Calculated properties

hexagonal La$_{2}$O$_{3}$, Zr$_{\mathrm{La}}$-V$_{\mathrm{O}}$ complex, q = +2, S = 1/2, O site with 4 La neighbors at an average distance of 2.39 Å, approximately C_3v symmetry
functional: r2SCAN on HSE06 geometries
total net spin on lanthanum atoms: 0.66 electrons
total net spin on oxygen atoms: 0.29 electrons
total net spin on zirconium atoms: 0.06 electrons

fluorinated monoclinic HfO$_{2}$(001) with 7.6 bridging F per nm², recoil ejection of HfF from the surface, E$_{kick}$ = 14.26 eV away from the surface along its normal, on HfF as a whole incl. bridging ligands, single run, 4 Hf-O, 1 Hf-F and 1 F-Hf anchoring bonds, Hf 1.13 Å below the topmost atom, 1.06 nm² cell, 0 K, fragment tracked as kicked atoms with attached ligands, dissociated ones removed
functional: r2SCAN molecular dynamics
remark: may be off, as the trajectory didn't conserve energy well
height gained by the departing fragment at t = 184.87 fs: 3.52 Å
height gained by the departing fragment at t = 247.78 fs: 4.01 Å

β-Si$_{3}$N$_{4}$(0001) with surface densities of 6.0 nm⁻² for NH$_{2}$ and 6.0 nm⁻² for NH, band of the antisymmetric N-H stretch of NH2 bonded to Hf (the higher in wavenumber of 2 such; one mode per cell) at the reacting site after the step N-HfCl2(NH2)* + NH3 → N-HfCl(NH2)2* + HCl (earlier: HfCl4 binds at N-H and loses Cl as HCl, then NH3 replaces the grafted group's Cl with NH2, releasing HCl), cell area 1.5 nm²
functional: rev-vdW-DF2
remark: such values missed their lab check in r2SCAN+rVV10; the product may have lower forms
harmonic vibrational wavenumber ν̃: 3476 cm^-1

gadolinium-doped GaN, hexagonal BN-like polymorph with planarity enforced, 33.3% cation-site doping, epitaxially strained to the (0001) plane of the wurtzite phase at -3% biaxial strain, single Ga$_{32}$Gd$_{16}$N$_{48}$ SQS
functional: HSE06 on r2SCAN+rVV10 geometries
remark: not checked against measurements; 4f levels left out
highest occupied level with respect to that of the wurtzite film, using the anions for alignment: 0.47 eV
ΔE$_{c}$ (conduction-band edge minus that of the wurtzite film, anion-referenced): -0.48 eV

α-quartz GeO$_{2}$, Hf$_{\mathrm{Ge}}$ defect, defect charge of 0
functional: r2SCAN meta-GGA
remark: such values missed their lab check
initial-state O 1s core-level binding-energy shift relative to the perfect crystal, averaged over 4 atoms 1.9 Å from the defect center: -0.58 eV
initial-state O 1s core-level binding-energy shift relative to the perfect crystal, averaged over 2 atoms 3.3 Å from the defect center: 0.14 eV
initial-state Ge 2p core-level binding-energy shift relative to the perfect crystal, averaged over 4 atoms 3.3 Å from the defect center: -0.16 eV
initial-state O 1s core-level binding-energy shift relative to the perfect crystal, averaged over 2 atoms 3.4 Å from the defect center: -0.08 eV
initial-state O 1s core-level binding-energy shift relative to the perfect crystal, averaged over 2 atoms 3.7 Å from the defect center: -0.01 eV
O 1s binding energy shift relative to defect-free bulk in the initial-state approximation (single atom 4.1 Å from the defect centre): 0.01 eV

rock-salt Zn$_{0.67}$Mg$_{0.33}$O with 4.17% Sc substitution and 2.08% compensating cation vacancies (both per cation site), fully relaxed Zn$_{29}$Mg$_{16}$Sc$_{2}$O$_{48}$ supercell, one special quasi-random structure
functional: DFT-LDA
remark: the same calculation in r2SCAN+rVV10 missed its lab check
relative energy (wurtzite phase = 0): 0.0 meV per formula unit

cubic diamond (C), Se$_{\mathrm{C}}$ defect, charge -1, spin 1/2, about Cs symmetry, nucleus: Se with 4 C at 1.84 to 1.87 Å, part of the defect and with the most spin
functional: PBEsol on HSE06 geometries
remark: this charge is never the stable one; probably depends on the cell's size; the isotropic part lacks core polarization; in a test radical the isotropic part was over 25% off the all-electron value
isotropic ⁷⁷Se hyperfine coupling constant: -36.6 MHz
uniaxial hyperfine parameter (A∥ − A$_{iso}$)/2 of selenium-77: 97.3 MHz

cubic CaF$_{2}$, Y$_{\mathrm{Ca}}$ defect, net spin moment: 1 μB for charge 0, 0 μB for charge -1, metastable defect configuration for charge -1
functional: HISS
remark: one charge is never the lowest (negative U); one charge would lose its carrier to a band; such values missed their lab check
lattice relaxation energy in charge state 0, starting from the relaxed structure of charge state -1: 1.56 eV
Huang–Rhys factor in charge state 0, starting from the geometry of charge state -1: 40
ħω_eff, charge state q = 0, along the 0/-1 configuration coordinate: 33 meV
ħω_eff, charge state q = -1, along the 0/-1 configuration coordinate: 36 meV
PL band width W(0 K) for hole capture by the -1 state: 0.63 eV

a-GaZnO (Ga:Zn = 2:1), Zn atom (bonded to 4 O; to 5 O without the defect; 2.37 Å from the defect) at an O vacancy holding one H (charge +1; as H on metal; the missing O was bonded to 2 Ga and 1 Zn; nearest metals Ga at 1.6 Å, Zn at 2.4 Å, Ga at 2.4 Å, Ga at 3.1 Å and Ga at 3.1 Å)
functional: HSE06 on r2SCAN geometries
remark: such values missed their lab check; a learned potential made the glass
⁶⁷Zn quadrupolar coupling constant C_Q: 19.6 MHz

gaseous Al(iPr)Cl2, name: dichloro(isopropyl)aluminium
functional: G0W0@ωB97X-D3(BJ)//ωB97X-D3(BJ)
remark: not checked against measurements
binding energy of occupied level 14, counted from the highest, with levels of like energy grouped: 22.6 eV
binding energy of occupied level 15, counted from the highest, with levels of like energy grouped: 24.9 eV
binding energy of occupied level 16, counted from the highest, with levels of like energy grouped: 25.0 eV

fluorinated wurtzite-phase ZnO(10$\bar{1}$0) carrying 11.9 F/nm², surface O atom (bonded to 3 Zn, and to Zr of the adsorbate; 1.7 Å below the adsorbate-free surface's top heavy atom) beside reacted ZrCl4 (split into Cl3F2Zr (with F2 from the slab, on O and Zn) and Cl (on Zn)), at a coverage of 0.75/nm²
functional: r2SCAN ΔSCF on r2SCAN+rVV10 geometries
remark: its lab check passed, but had no case like this; the surface is metastable, as it has a lower form; other products may be lower
binding energy E$_{b}$ of the oxygen 1s level with respect to the vacuum level of the surface without adsorbates (calibrated to one measured line): 537.49 eV
oxygen 1s core-electron binding energy shift (ΔCEBE) from the same level in the substrate: 0.31 eV
initial-state term of ΔE$_{B}$(O 1s) relative to the substrate line: 0.11 eV
ΔBE_final(O 1s) vs. substrate peak: 0.20 eV

aqueous oxidation of the Si-Si bond of Si(NH2)3-SiH3 (a cluster model of silicon-rich nitride) by peracetic acid, 3 extra explicit H2O, [etchant] = 1 M, multistep oxidation pathway
functional: ωB97M-V/SMD//B3LYP-D4
remark: this method missed its lab check
relative electronic energy of the pre-reactive complex (separated reactants set to zero): -47.1 kJ mol⁻¹
electronic energy of the Si–O bond-forming first transition state with respect to the separated reactants: -33.0 kJ mol⁻¹
electronic energy of the adduct intermediate relative to the separated reactants: -97.1 kJ mol⁻¹
electronic energy of the second transition state relative to the separated reactants (2 Si-O bonds form, Si-Si breaks and O-O breaks): -66.4 kJ/mol
electronic energy of the post-reactive complex measured from the reactants at infinite separation: -694.0 kJ mol⁻¹

amorphous phase of La$_{2}$Si$_{2}$O$_{7}$, reaction La-O + H2 → La-H + H-O of one molecule with one La-O bond, at the bond with the lowest TS energy found
functional: r2SCAN+rVV10
remark: barely checked against measurements; a learned potential made the glass; probably about 0.2 eV too low, to judge by coupled cluster on molecules; the search is unsure in glasses with a metal; the attacked bond doesn't fully break; includes the molecule's move from another atom, where it may react more easily
transition-state energy above the molecule's lowest state beside the bond: 0.32 eV

α-Al$_{2}$O$_{3}$ (R$\bar{3}$c), Ca$_{\mathrm{Al}}$ defect, charge +2, spin 3/2, about C3 symmetry, nucleus: Al with 6 O at 1.80 to 2.13 Å, 2.13 Å from the atom with the most spin, mean of 3 alike
functional: DD-PBE0 on HSE06 geometries
remark: the ground state is unsure
quadrupole coupling constant C$_{Q}$(²⁷Al): -6.44 MHz
∫(ρ↑ − ρ↓) dV over the atom's Voronoi cell: -0.008 electrons

Si–O bond cleavage by HF in the low-k organosilicate cluster model Si(CH$_{3}$)F$_{2}$-OSiH$_{3}$ in aqueous solution, microsolvated by 3 extra waters, 1 mol/L etchant, associative route
functional: r2SCAN-D4/SMD//B3LYP-D4
remark: this method missed its lab check; the change with temperature is unreliable
log10 of the Eyring rate constant per bond (s⁻¹) at 80 °C and 1 M etchant: 4.3

rs-Al$_{0.67}$Sc$_{0.33}$N with 8.33 cation% Zn and 8.33 cation% Si, fully relaxed Al$_{24}$Sc$_{16}$Si$_{4}$Zn$_{4}$N$_{48}$ supercell, one special quasi-random structure
functional: r2SCAN+rVV10
remark: not checked against measurements
a-axis lattice parameter: 4.224 Å

the aqueous cleavage of the Si-Br bond of Si(SiH3)3-Br (a cluster model of silicon after a halogen's etch) by OH⁻, 4 further explicit waters, etchant at 1 mol/L, direct path with no adduct
functional: PBE0-D3(BJ)/SMD//B3LYP-D4
remark: this method missed its lab check; no saddle was found, so a constrained structure stands in for it
Gibbs free energy of the transition state (Si–O formation, Si–Br cleavage and H transfer) relative to the separated reactants at 25 °C: 35.8 kJ mol⁻¹

SiO2 on 4H-SiC(1-100), O atom (bonded to 1 C at 1.13 Å; bonded to the added C; 2.1 Å into the amorphous SiO2 from the interface) at interstitial C (charge 0; 1.0 Å into the amorphous SiO2 from the interface) in a stack
functional: HSE06 ΔSCF
remark: atoms' shifts narrowly missed their lab check; one small model of the interface; includes a wider rearrangement of the stack; atoms move off their sites
ΔBE (O 1s, same atom, with defect minus without): 2.76 eV

a-In–Ga–Zn–O with cation ratio In:Ga:Zn = 3:1:1, O atom (bonded to 2 In and 2 Zn; 3.54 Å from the defect) at interstitial H (charge +1; as a hydroxyl; nearest metals In at 2.3 Å, In at 2.6 Å, In at 2.7 Å, In at 2.9 Å and In at 3.3 Å)
functional: HSE06 on r2SCAN geometries
remark: such values missed their lab check; a learned potential made the glass; includes a lasting rearrangement of the glass
¹⁷O quadrupolar coupling constant C_Q: 4.18 MHz

a-In–Ga–Zn–O with cation ratio In:Ga:Zn = 1:3:6, O atom (neighbours Zn at 1.90 Å (which has 3 O), Zn at 1.97 Å (4 O), Zn at 2.02 Å (4 O), Zn at 2.05 Å (4 O); 2.74 Å from the defect) at an O vacancy (charge +2; the missing O was bonded to 1 Ga and 3 Zn; nearest metals Zn at 2.3 Å, Zn at 2.5 Å, Zn at 2.6 Å, Ga at 2.8 Å and Zn at 3.2 Å)
functional: LAK on r2SCAN geometries
remark: such values missed their lab check; a learned potential made the glass; includes a lasting rearrangement of the glass
¹⁷O quadrupolar coupling constant C_Q: 3.44 MHz
electric-field-gradient (EFG) asymmetry η: 0.23

Ar at the Σ17 (530)[001] symmetric tilt grain boundary in bcc Mo, substituting for Mo 0.6 Å from the boundary plane, one solute atom per 0.87 nm²
functional: r2SCAN meta-GGA
remark: this method missed its lab check; the solute relaxes over 1 Å off that site
E$_{seg}$ relative to a substitutional site in bulk Mo (negative if bound): -1.96 eV

rutile TiO2 (P42/mnm), Au on Ti's site, net spin 1 μB at charge 0 and 0 μB at charge -1, in a metastable form at charge 0 and -1
functional: HISS
remark: one charge is never the lowest (negative U); depends on the cell's size; the host also self-traps holes; a lower state was found; such values missed their lab check
vertical photoluminescence energy for hole capture at charge -1: 1.11 eV
vertical hole photoionization energy of the defect in charge state 0: 3.12 eV

a-In–Ga–Zn–O with cation ratio In:Ga:Zn = 5:1:3, Zn atom (bonded to 4 O at 1.92 to 2.04 Å) (the 2nd highest in coupling of 3 such), no defects, quench #5
functional: r2SCAN with semicore states
remark: such values missed their lab check; a learned potential made the glass
⁶⁷Zn quadrupolar coupling constant C_Q: 18.9 MHz

tetragonal SrTiO3 (I4/mcm), Ru on Ti's site, net spin 2 μB at charge 0 and 1 μB at charge -1
functional: HSE06 + one-dimensional multiphonon theory
remark: the carrier changes its orbital on the way; depends on the cell's size; may include a distortion of the host itself; from an extrapolated curve; such values missed their lab check badly, and real capture can be far faster
direct multiphonon electron capture cross-section at 300 K, charge state 0: 5e-15 cm²
direct multiphonon electron capture cross-section at 150 K, charge state 0: 7e-15 cm²
direct multiphonon electron capture cross-section at 450 K, charge state 0: 4.1e-15 cm²
C$_{n}$ (300 K, direct multiphonon capture, defect charge q = 0 before capture): 5.8e-08 cm³/s
E$_{σ}$ for electron capture near 300 K, initial charge state q = 0: -0.01 eV